Simulation summary

Cu₂CdSiTe₄ (Aem2, #39) was studied in HSE06 hybrid DFT, where its V/N equals 28.6 Å³/atom.
Within MACE-MPA-0 (machine-learned potential), ordered Mg₀.₅Cd₀.₅Hg₂P₂ (C2/m, #12) is found to have a V/N of 23.1 Å³/atom.